DFT results

crystal & symmetry & theory & volume [Å³ per atom] \\
\hline
BaS8 & P2/c & r²SCAN & 28 \\
Cu3GaS4 & Amm2 & r²SCAN & 18 \\
KZn2O2 & I4/mmm, #139 & r²SCAN & 16 \\
Ra2U3O11 & Cm, #8 & r²SCAN+U & 18 \\
MnPdO4 & P2/m & r²SCAN+U & 10 \\
AgIn3Sb2Te2 & P-4m2, #115 & r²SCAN+rVV10 & 34 \\
Zr4O5F & P-42m, #111 & r²SCAN & 11 \\
LiCuBe6Al & R3m, #160 & r²SCAN & 10 \\